Simulation summary

crystal & space group & system & theory & result \\
\hline
CsCl-type FeAl & - & +2% biaxial strain parallel to (110) & MEAM (force field) & energy relative to the unstrained cell 6.485 meV/atom; mean in-plane stress, positive in tension 3.975 GPa \\
I$_{4}$S$_{2}$Sb$_{4}$SeTe & Pm & +3.6% [010]/[100] shear strain & PET-MAD-S 1.6+D3(BJ) (machine-learned potential) & energy relative to the unstrained cell 0.843 meV/atom; shear stress 0.239 GPa \\
CoNi4Si10 & Immm & +2% biaxial strain in the (010) plane & GGA-PBEsol & energy relative to the unstrained cell 5.887 meV/atom; mean in-plane stress, positive in tension 3.583 GPa \\
Sn$_{5}$Se$_{2}$Te$_{3}$ & R$\bar{3}$m & [0001] axis strained uniaxially by +2.4% & r2SCAN meta-GGA & energy relative to the unstrained cell 2.410 meV/atom; uniaxial stress, positive in tension 1.056 GPa \\
tetragonal ZrO$_{2}$ & - & [001]–[100] shear strain: +1.5% & PET-OMat-S (machine-learned potential) & energy relative to the unstrained cell 0.127 meV/atom; shear stress 0.252 GPa \\
Pb$_{2}$ZrTiO$_{6}$ & P4mm & +1.2% biaxial strain parallel to (110) & PET-MAD-S 1.6 (machine-learned potential) & energy relative to the unstrained cell 2.388 meV/atom; mean in-plane stress, positive in tension 2.303 GPa \\
Ga$_{2}$Al$_{2}$N$_{2}$AsP & P2 & +1.5% biaxial strain parallel to (001) & GGA-PBE & energy relative to the unstrained cell 3.654 meV/atom; mean in-plane stress, positive in tension 2.369 GPa \\
NaLiS$_{2}$ & P6$_{3}$/mmc & +3% biaxial strain parallel to (0001) & revTPSS & energy relative to the unstrained cell 7.556 meV/atom; mean in-plane stress, positive in tension 2.131 GPa \\
NaLiFe2P2 & P4mm & +1% biaxial strain in the (001) plane, other dimensions held & PET-MAD-S 1.6 (machine-learned potential) & energy relative to the unstrained cell 1.691 meV/atom; mean in-plane stress, positive in tension 1.845 GPa \\
2H-GaAs & - & [1$\bar{1}$00] axis strained uniaxially by -2.4% & GFN1-xTB (tight binding) & energy relative to the unstrained cell 3.595 meV/atom; uniaxial stress, positive in tension -2.007 GPa \\
Cd6S5Se & Cm & +3% biaxial strain in the (001) plane, other dimensions held & MACE-MPA-0 (machine-learned potential) & energy relative to the unstrained cell 15.05 meV/atom; mean in-plane stress, positive in tension 2.795 GPa \\
Pb$_{2}$SnS$_{2}$Se & Imm2 & +1.5% biaxial strain parallel to (001) & GGA-PBEsol & energy relative to the unstrained cell 3.623 meV/atom; mean in-plane stress, positive in tension 1.465 GPa \\